First-principles data

Q: What does PBEsol give for Hf3Zr2In3 [Immm]?
A: The ΔEf is -0.24 eV/atom.

Q: What does r²SCAN give for Ni4HfSi3 [Cmm2]?
A: The ΔEf is -0.37 eV/atom.